| Formula | System | Theory | Remark | Si(attacked)–Si(leaving) distance [Å] | Si(attacked)–F(molecule) distance [Å] | Interatomic distance between the reacting molecule's F and the migrating H [Å] | Separation between the departing silicon and the hydrogen being transferred [Å] |
|---|---|---|---|---|---|---|---|
| H12Si108 model of a-Si:H with 10% H | reaction Si-Si + HF → Si-F + H-Si of one molecule with one Si-Si bond, at one 2.36 Å bond picked as typical, with the attacked Si bonded to 4 Si, and the leaving Si to 4 Si at angles of 88°, 102° and 111° to the bond, with the molecule beside it, before it reacts | r²SCAN+rVV10 | a learned potential made the glass | 2.36 | 3.06 | 0.98 | 3.35 |